orthorhombic ordered Mg<sub>0.5</sub>Cd<sub>0.25</sub>Zn<sub>0.25</sub>Se (Pmm2) by vdW-DF3-opt1 → V/N 26 Å^3/atom
monoclinic CoCu<sub>2</sub>SiSe<sub>2</sub>Te<sub>2</sub> (C2) by r2SCAN+rVV10 (remark: not the ground state; doubtful: the gap is so narrow that the bands may be crossed or inverted) → calculated E<sub>g</sub> 0.1 eV
tetragonal ZrYAs (P4/nmm) by PBEsol (remark: without LO-TO splitting) → maximum zone-center phonon frequency (no LO-TO splitting) 265 1/cm
rhombohedral Cs<sub>2</sub>FBr (R-3m) by evGW@r2SCAN → calculated E<sub>g</sub> 7.9 eV
tetragonal AlB<sub>4</sub>N<sub>5</sub> (I-4m2), at 2.5 GPa by r2SCAN+D3(BJ)-ATM → V/N 7 Å^3/atom
tetragonal Ti<sub>2</sub>Ge (P4/nmm) by PET-MAD-S 1.6 (machine-learned potential) → lowest zone-center optical phonon frequency (negative if imaginary) 115.3 1/cm
CsNaZn2P2 (P4mm) by PBEsol → formation energy per atom -0.4 eV atom⁻¹
orthorhombic AlWO<sub>4</sub> (Cmmm) by PET-OMAD-S (machine-learned potential) → lowest zone-center optical phonon frequency (negative if imaginary) 193.7 1/cm
Ti6Ga2C (P4/mmm) by PET-MAD-S 1.6 (machine-learned potential) → elastic stiffness coefficient c<sub>44</sub> 57.48 GPa, Poisson's ratio (Voigt–Reuss–Hill average) 0.312, v<sub>L</sub> (polycrystal) 5.998 km s⁻¹, polycrystalline transverse sound velocity 3.137 km s⁻¹, Debye temperature Θ<sub>D</sub> from the average sound velocity 422.9 K
Zn5S3Te2 (I-4m2) by PBEsol (remark: doubtful) → static dielectric constant 11
rhombohedral Li<sub>6</sub>KAsO<sub>6</sub> (R-3m) by HSE06+BSE → binding energy of the lowest zero-momentum exciton 1.047 eV, n<sub>BSE</sub>(589 nm) 1.828
rhombohedral AuV<sub>2</sub>C (R3m) by PBEsol → elastic stiffness coefficient c<sub>13</sub> 142.4 GPa, elastic stiffness coefficient c<sub>33</sub> 356.6 GPa, elastic stiffness coefficient c<sub>44</sub> 72.86 GPa, direction-averaged ω<sub>p</sub> 3.856 eV, Drude ħω_p (ab-plane component) 4.071 eV, Drude plasma frequency for light polarized along c 3.385 eV
tetragonal BiTe<sub>3</sub> (P4/mmm) by N12-SX → calculated E<sub>g</sub> 0.0 eV
tetragonal Ga<sub>3</sub>Y<sub>6</sub>Mg<sub>2</sub>Si (I4mm) by r2SCAN → crystal density 4.733 g/cm3, average nearest-neighbor distance ⟨d<sub>NN</sub>⟩ 3.096 Å, unit-cell edge length a 5.138 Å, c-axis length 21.77 Å, average nearest-neighbor distance around Ga (CN = 8) 3.106 Å, average nearest-neighbor distance around Si (CN = 8) 3.094 Å
Sc2Se (P63/mmc) by rMS-RPBEl → formation energy per atom -1.0 eV atom⁻¹
orthorhombic Ru<sub>2</sub>WNbTa<sub>2</sub> (Cmmm) by PET-OMAD-S (machine-learned potential) → Hill-averaged shear modulus G<sub>H</sub> 95.71 GPa, modulus of elasticity (Hill average) 254.0 GPa, Poisson's ratio (Voigt–Reuss–Hill average) 0.327, v<sub>L</sub> (polycrystal) 5.031 km s⁻¹, polycrystalline transverse sound velocity 2.551 km s⁻¹, Debye temperature Θ<sub>D</sub> from the average sound velocity 339.1 K
Cs2LiInCl6 (P-3m1), +0.75% uniaxial strain along [1-100] by DD-r2SCANH+SOC → calculated minimum direct band gap 7.175 eV
tetragonal ZnIr<sub>3</sub> (P4/mmm) by PBEsol → DOS near E<sub>F</sub> (about ±0.2 eV) 0.665 states/eV per atom, average Fermi velocity 5.249 10⁵ m/s, Hill-averaged shear modulus G<sub>H</sub> 142.3 GPa, modulus of elasticity (Hill average) 365.7 GPa, elastic stiffness coefficient c<sub>11</sub> 569.1 GPa, elastic stiffness coefficient c<sub>12</sub> 125.6 GPa
triclinic ZnBeSi<sub>2</sub>Sb<sub>3</sub>P (P1) by PBEsol → formation energy per atom 0.0 eV atom⁻¹
tetragonal ordered PdIn<sub>0.5</sub>Al<sub>0.5</sub> (P4/mmm) by TPSS → V/N 16 Å^3/atom
tetragonal Al<sub>3</sub>Rh<sub>2</sub>Mn (P4/mmm) by PET-OMat-S (machine-learned potential) → Hill-averaged shear modulus G<sub>H</sub> 86.97 GPa, modulus of elasticity (Hill average) 219.0 GPa, elastic stiffness coefficient c<sub>11</sub> 275.6 GPa, elastic stiffness coefficient c<sub>12</sub> 115.8 GPa, elastic stiffness coefficient c<sub>13</sub> 109.6 GPa, elastic stiffness coefficient c<sub>33</sub> 176.9 GPa
BaZn (Pm-3m) by r2SCAN → DOS near E<sub>F</sub> (about ±0.2 eV) 0.758 states/eV per atom, average Fermi velocity 6.250 10⁵ m/s
orthorhombic VNbTa<sub>2</sub>S<sub>8</sub> (Pmm2) by rVV10 → V/N 20 Å^3/atom
B3 AlP by DD-r2SCANH → calculated E<sub>g</sub> 2.5 eV [observed: band gap = 2.5 eV (sphalerite, 298 K)]
orthorhombic InScTe<sub>3</sub> (Cmc2<sub>1</sub>) by optB88-vdW → hole conductivity effective mass (directional harmonic mean) 0.388 m_0
tetragonal Rb<sub>2</sub>Mg<sub>2</sub>SbBi (P4mm) by optPBE-vdW → calculated minimum direct band gap 0.778 eV
trigonal ZnHg<sub>2</sub>Mg<sub>3</sub>S<sub>6</sub> (P3m1) by HSE06 → lowest zone-center optical phonon frequency (negative if imaginary) 24.24 1/cm
orthorhombic CuCsSe (Cmcm) by HSE06 → formation energy per atom -0.9 eV atom⁻¹
monoclinic Nb<sub>2</sub>PbO<sub>6</sub> (C2/m), +1.5% biaxial strain in the (001) plane by HSE06 → unit-cell edge length a 10.16 Å, lattice constant b 3.912 Å, c-axis length 7.551 Å, crystal density 5.974 g/cm3, average nearest-neighbor distance ⟨d<sub>NN</sub>⟩ 1.939 Å, shortest Pb–X distance (X in the first shell) 2.535 Å [observed: unstrained Nb2PbO6 (changbaiite, R3m): density = 6.48 g/cm³]
Mg2CdHg4S7 (R3m), +1.5% biaxial strain in the (0001) plane, other dimensions held by PET-MAD-S 1.6+D3(BJ) (machine-learned potential) → lowest zone-center optical phonon frequency (negative if imaginary) 16.64 1/cm
ZrTiAs (I4/mmm), at 15 GPa by PBEsol (remark: without LO-TO splitting) → maximum zone-center phonon frequency (no LO-TO splitting) 391 1/cm
NaMg2AlSe4 (I-42m) by PET-MAD-S 1.6 (machine-learned potential) (remark: without LO-TO splitting) → maximum zone-center phonon frequency (no LO-TO splitting) 359 1/cm